DFT results

| crystal | symmetry | case | theory | smallest-magnitude principal component of the carbon-13 HFC tensor [MHz] | intermediate-magnitude principal value of the ¹³C hyperfine tensor [MHz] | ¹³C hyperfine tensor eigenvalue with the largest absolute value [MHz] | core-polarization contribution to the ¹³C isotropic hyperfine coupling constant [MHz] |
|---|---|---|---|---|---|---|---|
| cubic diamond (C) | - | substitutional Y dopant, charge 0, spin 1/2, about Cs symmetry, nucleus: C with 4 C at 1.51 to 1.54 Å, 3.6 Å from the atom with the most spin, mean of 2 alike | HSE06 | 6.36 | 6.57 | 10.1 | -0.93 |
| 4H-SiC | P63mc | pair made of a P-on-C substitution and a Be-on-Si substitution, 4H polytype, charge 0, spin 1/2, on the hexagonal site of Si and the quasi-cubic site of C, about C1 symmetry, nucleus: C with 1 Be at 1.81 Å and 3 Si at 1.85 to 1.86 Å, 2.95 Å from the atom with the most spin | HSE06 | 5.21 | 5.74 | 27.7 | -8.15 |